- single-layer SnSe on a ZrTe$_2$ electrode: r2SCAN+rVV10 with HSE06 band edges (remark: this method failed a lab check: a barrier's change between two contacts, against spectra) n-type Schottky barrier 1.41 eV, p-type Schottky barrier 0.135 eV
- amorphous Be0.7Sr0.3O1 on GaN: r2SCAN with hybrid band edges (remark: a learned potential made the glass; this method failed a lab check: barrier for electrons) conduction band offset ΔE$_c$ (positive if lower in GaN) 1.837 eV
- Nb$_2$AlC(0001) contact to InSe(0001) [P6$_3$/mmc]: r2SCAN+rVV10 with HSE06 band edges (remark: this method failed a lab check: a barrier's change between two metals on one substrate) n-type Schottky barrier 0.56 eV, p-type Schottky barrier 0.56 eV
- single-layer TiS$_3$ on a Ti(10$\bar{1}$0) electrode: r2SCAN+rVV10 with HSE06 band edges (remark: the sheet didn't stay whole; this method failed a lab check: a barrier's change between two contacts, against spectra) n-type Schottky barrier -0.065 eV, p-type Schottky barrier 1.18 eV
- YH$_2$(111) contact to MgCN$_2$(01$\bar{1}$2): r2SCAN+rVV10 with HSE06 band edges (remark: this method failed a lab check: a barrier's change between two metals on one substrate) n-type Schottky barrier 1.38 eV, p-type Schottky barrier 3.64 eV
- monolayer h-BN on NiAl(110): r2SCAN+rVV10 with HSE06 band edges n-type Schottky barrier 3.328 eV, p-type Schottky barrier 2.293 eV
- Pd$_5$B$_2$(100) contact to KErS$_2$(10$\bar{1}$4): r2SCAN+rVV10 with HSE06 band edges (remark: this method failed a lab check: a barrier's change between two metals on one substrate; 4f levels left out) n-type Schottky barrier 1.09 eV, p-type Schottky barrier 2.11 eV
- IrSn/Ge(100) Schottky junction: r2SCAN with HSE06 band edges (remark: this method failed its lab check) n-type Schottky barrier 0.66 eV, p-type Schottky barrier -0.01 eV
- ErMg(111) contact to AcBr$_3$(10$\bar{1}$0): r2SCAN+rVV10 with HSE06 band edges (remark: this method failed a lab check: a barrier's change between two metals on one substrate; 4f levels left out) n-type Schottky barrier 0.44 eV, p-type Schottky barrier 4.49 eV
- Y$_3$Au$_2$/Ge(110) Schottky junction: r2SCAN with HSE06 band edges (remark: this method failed its lab check) n-type Schottky barrier 0.37 eV, p-type Schottky barrier 0.28 eV
- Ti3Ga on AlGaN2(0001): r2SCAN with HSE06 band edges (remark: this method failed its lab check) n-type Schottky barrier 1.21 eV, p-type Schottky barrier 2.98 eV
- LaS(100) contact to AgAlS$_2$(101): r2SCAN+rVV10 with HSE06 band edges (remark: this method failed a lab check: a barrier's change between two metals on one substrate) n-type Schottky barrier 1.24 eV, p-type Schottky barrier 1.95 eV
- ScCu/Ge(111) Schottky junction: r2SCAN with HSE06 band edges (remark: this method failed its lab check) n-type Schottky barrier 0.18 eV, p-type Schottky barrier 0.47 eV
- hexagonal NbN(10$\bar{1}$1) contact to MgNb$_2$O$_6$(100): r2SCAN+rVV10 with HSE06 band edges (remark: this method failed a lab check: a barrier's change between two metals on one substrate) n-type Schottky barrier 1.05 eV, p-type Schottky barrier 4.13 eV
- amorphous Zr0.6Y0.4O1.8 on 4H-SiC: r2SCAN with hybrid band edges (remark: a learned potential made the glass; this method failed a lab check: barrier for electrons) conduction band offset ΔE$_c$ (positive if lower in 4H-SiC) 0.368 eV
- C2/m Ni3Sn4(001) on P-4m2 AlGaAs2(001) [zincblende (100)]: r2SCAN+rVV10 with HSE06 band edges (remark: this method failed a lab check: a barrier's change between two metals on one substrate) n-type Schottky barrier 1.12 eV, p-type Schottky barrier 0.63 eV
- HfIr$_3$/AlSb(001) Schottky junction: r2SCAN with HSE06 band edges (remark: this method failed its lab check) n-type Schottky barrier 1.12 eV, p-type Schottky barrier 0.45 eV
- HfIr$_3$/GaN(0001) Schottky junction: r2SCAN with HSE06 band edges (remark: this method failed its lab check) n-type Schottky barrier 1.01 eV, p-type Schottky barrier 2.14 eV
- TaSi$_2$(0001) contact to Cu$_2$ZnGeSe$_4$(001): r2SCAN+rVV10 with HSE06 band edges (remark: this method failed a lab check: a barrier's change between two metals on one substrate) n-type Schottky barrier 0.34 eV, p-type Schottky barrier 0.46 eV
- BeAu/ZnO(0001) Schottky junction: r2SCAN with HSE06 band edges (remark: this method failed its lab check) n-type Schottky barrier 0.52 eV, p-type Schottky barrier 1.98 eV
- amorphous Si$_{0.6}$La$_{0.4}$O$_{1.8}$ in contact with single-layer MoS$_2$: r2SCAN with hybrid band edges (remark: a learned potential made the glass; this method failed its lab check) conduction band offset ΔE$_c$ (positive if lower in MoS$_2$) 3.335 eV, valence band offset ΔE$_v$ (positive if lower in Si$_{0.6}$La$_{0.4}$O$_{1.8}$) 1.93 eV
- Ta(110) contact to CsCuO(110): r2SCAN+rVV10 with HSE06 band edges (remark: this method failed a lab check: a barrier's change between two metals on one substrate) n-type Schottky barrier 1.56 eV, p-type Schottky barrier 0.62 eV
- monolayer WSe2 on Sc(0001): r2SCAN+rVV10 with HSE06 band edges (remark: this method failed a lab check: a barrier's change between two contacts, against spectra) n-type Schottky barrier 0.54 eV, p-type Schottky barrier 1.21 eV
- YGa$_6$/BeTe(001) Schottky junction: r2SCAN with HSE06 band edges (remark: this method failed its lab check) n-type Schottky barrier 1.66 eV, p-type Schottky barrier 0.75 eV
- NiSb$_2$/diamond(110) Schottky junction: r2SCAN with HSE06 band edges (remark: this method failed its lab check) n-type Schottky barrier 4.01 eV, p-type Schottky barrier 1.28 eV
- Ni$_3$Se$_2$(10$\bar{1}$1) contact to PtP$_2$(100): r2SCAN+rVV10 with HSE06 band edges (remark: this method failed a lab check: a barrier's change between two metals on one substrate) n-type Schottky barrier 1.02 eV, p-type Schottky barrier 0.74 eV
- hydrogen interstitial at the TiSi(111)/Si(001) interface, areal density 1.12 × 10¹⁴ cm⁻²: r2SCAN meta-GGA (remark: an idealized interface; this method failed its lab check) n-type Schottky barrier height 0.32 eV, hole Schottky barrier height 0.46 eV
- ScSi/Cd$_2$SeTe(001) Schottky junction: r2SCAN with HSE06 band edges (remark: this method failed a lab check: a barrier's change between two contacts on one III–V crystal; this method failed a lab check: a barrier's change between two nitrides or other such compounds on Si or Ge) n-type Schottky barrier -0.20 eV, p-type Schottky barrier 1.30 eV
- amorphous Zr$_{0.6}$Ga$_{0.4}$O$_{1.1}$N$_{0.47}$ in contact with 4H-SiC: r2SCAN with hybrid band edges (remark: a learned potential made the glass; this method failed a lab check: barrier for electrons) conduction band offset ΔE$_c$ (positive if lower in 4H-SiC) -0.175 eV
- Ba/InP(110) Schottky junction: r2SCAN with HSE06 band edges (remark: this method failed a lab check: a barrier's change between two contacts on one III–V crystal; this method failed a lab check: a barrier's change between two nitrides or other such compounds on Si or Ge) n-type Schottky barrier 0.12 eV, p-type Schottky barrier 1.21 eV
- WC(10$\bar{1}$0) contact to LaP(100): r2SCAN+rVV10 with HSE06 band edges (remark: this method failed a lab check: a barrier's change between two metals on one substrate) n-type Schottky barrier -0.45 eV, p-type Schottky barrier 0.52 eV
- ZrN(100) contact to IrF$_3$(01$\bar{1}$2): r2SCAN+rVV10 with HSE06 band edges (remark: this method failed a lab check: a barrier's change between two metals on one substrate) n-type Schottky barrier 2.22 eV, p-type Schottky barrier 1.01 eV